{"compound": "p(2×2)-reconstructed clean Si(100) with buckled dimers", "system": "recoil ejection of Si from the surface, kick 25° from the outward normal at a random open azimuth to the Si atom, which has 3 Si-Si bonds to the surface and is outermost, 1.18 nm² cell at 0 K", "method": "r²SCAN molecular dynamics", "remark": "this method missed its lab check on differences between elements' cohesive energies", "threshold recoil energy [eV]": 9.31, "ratio of the threshold recoil energy to the frozen-atom removal energy": 1.47}